First-principles data

When SnO2 (P42/mnm) is measured, the electronic permittivity is 4.1 (approximate value) and the refractive index is 1.997 (at 589 nm). At the r²SCAN level, SnO2 (space group P42/nmc) shows a lowest q = 0 optical phonon frequency ν_opt (minus sign if imaginary) of -52.27 cm⁻¹, a ⟨ε∞⟩ of 4.749 and a static refractive index n(0) averaged over directions of 2.179.

According to PBE, La2FeNiGa4 (space group Amm2) ((001) in-plane biaxial strain of +2.4%) has a density of states within about 0.2 eV of the Fermi energy of 0.735 states/eV per atom, a spin polarization near EF of -2.70 %, a maximum spin magnetic moment on a single atom of 2.105 μB, an energy difference ΔE with respect to the unstrained lattice of 8.978 meV/atom and an average in-plane normal stress (+ tensile, − compressive) of 3.021 GPa.